First-principles data

When (0001) cleavage through a layer of interstitial He in cobalt (P6_3/mmc) (4.78 He per nm² or 1 per 4 primitive cells of the plane, neutral cell, cut between atomic planes 1.98 Å apart) is calculated with RPBE on rescaled PBEsol geometries (remark: not checked against measurements), the change in the work of rigid separation from the pure host value, per helium atom is -2.02 eV, the ideal cleavage strength (rigid separation, estimated at the opening where the PBEsol stress peaks) is 17.7 GPa and the estimated change in peak cohesive stress (σ_max − σ_max,pure)/σ_max,pure at the PBEsol peak-traction opening is -38.8 %.